[r2SCAN] AlZn₂KS₄ (I-42m): formation enthalpy = -1.1 eV/atom
[HSE06] B₂Al₂NAs₂P (P1): formation enthalpy = -0.3 eV/atom
[r2SCAN+rVV10] PtCo₂Ti (P4/mmm) (remark: doubtful): formation enthalpy = -0.5 eV/atom
[OFR2] Mg2Pd3Sb (P-3m1): formation enthalpy = -0.6 eV/atom
[MACE-MPA-0 (machine-learned potential)] ZrHfO₄ (Pmn2₁): formation enthalpy = -3.5 eV/atom
[r2SCAN-L] Pd₃MoTi₄ (P4/mmm): formation enthalpy = -0.4 eV/atom
[LAK] Al3NP2 (P-4m2) (remark: doubtful: it includes the strain energy of another functional's geometry): formation enthalpy = -0.8 eV/atom
[SevenNet-0 (machine-learned potential)] orthorhombic ZrCaO₃ (Pnma): formation enthalpy = -3.3 eV/atom; vs expt.: formation enthalpy -1765.2 kJ/mol (298 K)